Calculated properties

Task: estimate the r²SCAN result for BeHgSe2 [I-42d].
Answer: net spin moment 0.00 Bohr magnetons per atom

Q: What does r²SCAN+rVV10 give for Al5Cu3As2Se6 [I-43m]?
A: The net spin moment is 0.00 Bohr magnetons per atom.

Task: estimate the r²SCAN+rVV10 result for HgZn4SeS4 [I-4].
Answer: net spin moment 0.00 Bohr magnetons per atom

Task: estimate the r²SCAN result for Al4Co2FeMn [R-3m].
Answer: net spin moment 0.03 Bohr magnetons per atom